Q: What does rev-vdW-DF2 give for a neutral tungsten monovacancy in hexagonal ordered W0.5Mo0.5Te2 (P-6m2, #187) (24-atom cell)?
A: The avg. 1NN radial relaxation around the defect (+ outward, − inward) is -0.079 Å and the largest displacement magnitude among host-lattice atoms is 0.269 Å.